Hhfac adsorbed on Ir(100), Hhfac: hexafluoroacetylacetone (enol) by detailed balance with unit sticking on rev-vdW-DF2 (remark: this method missed its lab check on binding energies) -> common logarithm of the desorption rate coefficient k<sub>des</sub> in s⁻¹ at 200 °C -6.0, common logarithm of the desorption rate coefficient k<sub>des</sub> in s⁻¹ at 300 °C -1.5, common logarithm of the desorption rate coefficient k<sub>des</sub> in s⁻¹ at 400 °C 1.6
CH<sub>3</sub>C(CH<sub>2</sub>)NH<sub>2</sub> on Al-terminated NiAl(100) by detailed balance with unit sticking on rev-vdW-DF2 (remark: this method missed its lab check on binding energies) -> common logarithm of the desorption rate coefficient k<sub>des</sub> in s⁻¹ at 200 °C -8.2, common logarithm of the desorption rate coefficient k<sub>des</sub> in s⁻¹ at 300 °C -3.5, common logarithm of the desorption rate coefficient k<sub>des</sub> in s⁻¹ at 400 °C -0.2
CH3C(CH3)NCHCH2 adsorbed on Al-terminated Ni2Al3(10-11) by detailed balance with unit sticking on rev-vdW-DF2 (remark: this method missed its lab check on binding energies) -> common logarithm of the desorption rate coefficient k<sub>des</sub> in s⁻¹ at 200 °C -9.9, common logarithm of the desorption rate coefficient k<sub>des</sub> in s⁻¹ at 300 °C -4.7, common logarithm of the desorption rate coefficient k<sub>des</sub> in s⁻¹ at 400 °C -1.0
Al(C2H5)2(dmap) adsorbed on Al/Cu-terminated η2-CuAl(001) (axes b < c < a), dmap: 1-dimethylamino-2-propoxide by detailed balance with unit sticking on rev-vdW-DF2 (remark: this method missed its lab check on binding energies) -> common logarithm of the desorption rate coefficient k<sub>des</sub> in s⁻¹ at 200 °C -2.6, common logarithm of the desorption rate coefficient k<sub>des</sub> in s⁻¹ at 300 °C 1.1, common logarithm of the desorption rate coefficient k<sub>des</sub> in s⁻¹ at 400 °C 3.8
SiH<sub>3</sub>OCH<sub>3</sub> on the Si-terminated ZrSi<sub>2</sub>(021) surface (axes c < a < b) by detailed balance with unit sticking on rev-vdW-DF2 (remark: this method missed its lab check on binding energies) -> common logarithm of the desorption rate coefficient k<sub>des</sub> in s⁻¹ at 200 °C 9.3, common logarithm of the desorption rate coefficient k<sub>des</sub> in s⁻¹ at 300 °C 10.9, common logarithm of the desorption rate coefficient k<sub>des</sub> in s⁻¹ at 400 °C 12.0
HF on the Al/Ru-terminated (110) surface of RuAl by detailed balance with unit sticking on rev-vdW-DF2 (remark: this method missed its lab check on binding energies) -> common logarithm of the desorption rate coefficient k<sub>des</sub> in s⁻¹ at 200 °C 11.3, common logarithm of the desorption rate coefficient k<sub>des</sub> in s⁻¹ at 300 °C 11.7, common logarithm of the desorption rate coefficient k<sub>des</sub> in s⁻¹ at 400 °C 11.9
SiH<sub>3</sub>I on Si-terminated Mo<sub>5</sub>Si<sub>3</sub>(110) by detailed balance with unit sticking on RPBE//rev-vdW-DF2 (remark: the same calculation in rev-vdW-DF2 missed its lab check on binding energies; some starts fell apart, so it may be short-lived) -> common logarithm of the desorption rate coefficient k<sub>des</sub> in s⁻¹ at 200 °C 11.2, common logarithm of the desorption rate coefficient k<sub>des</sub> in s⁻¹ at 300 °C 12.1, common logarithm of the desorption rate coefficient k<sub>des</sub> in s⁻¹ at 400 °C 12.7